Computed values

[HSE06 on r2SCAN geometries] low-density amorphous InGaZnO₄ (5.24 g/cm³), Ga atom (neighbours O at 1.81, 1.83 and 1.85 Å; H at 1.64 Å; nearest metal Zn at 2.74 Å; 1.64 Å from the defect) at an O vacancy holding one H (charge -1; as H on metal; the missing O was bonded to 2 Ga and 1 Zn; nearest metals Ga at 1.8 Å, Ga at 1.9 Å, Zn at 2.4 Å, Zn at 3.1 Å and Zn at 3.3 Å) (remark: such values missed their lab check; a learned potential made the glass; metals trap two of the electrons, and in HSE06 such forms are almost never as stable as charge +1): C_Q(⁷¹Ga) = -9.6 MHz, EFG asymmetry parameter η = 0.36